First-principles data

When Hf1 Nb1 Se6 Ti1 (#146) is calculated with HSE12s (remark: doubtful: it includes the strain energy of another functional's geometry), the mixing energy relative to Hf2NbSe6 and Ti2NbSe6 in the R-3 structure is 7.285 meV/atom.